Computed values

- initially unpassivated aluminum (100) surface with oxygen adsorbed to an areal density of 0.8 atoms/nm², 1.27 nm² cell: r2SCAN+rVV10 (remark: a rebuilt layer, which a real surface needn't reach; from a provisional projection) average back-bond ICOHP to Al before surface modification (bonds that stay intact, surface Al that receives 1 added O) -2.17 eV, ⟨ICOHP⟩ of intact Al–Al backbonds, after modification, surface Al with 1 added O -1.73 eV
- O adsorbed on clean NiAl(110), coverage 8.7 nm⁻², 0.92 nm² cell: r2SCAN+rVV10 (remark: a rebuilt layer, which a real surface needn't reach; from a provisional projection; r2SCAN+rVV10's magnetism here may be an artefact) avg. ICOHP (Ni–Al back bonds, intact), before modification, surface Ni binding 1 added O -1.56 eV, final-state average ICOHP of the unbroken back bonds to Al of surface Ni atoms having 1 added O neighbors -1.33 eV
- N adsorbed on clean RuAl(110), coverage 16.0 nm⁻², 1.00 nm² cell: r2SCAN+rVV10 (remark: a rebuilt layer, which a real surface needn't reach; from a provisional projection; r2SCAN+rVV10's magnetism here may be an artefact) avg. ICOHP (Ru–Al back bonds, intact), before modification, surface Ru binding 2 added N -1.76 eV, final-state average ICOHP of the unbroken back bonds to Al of surface Ru atoms having 2 added N neighbors -1.34 eV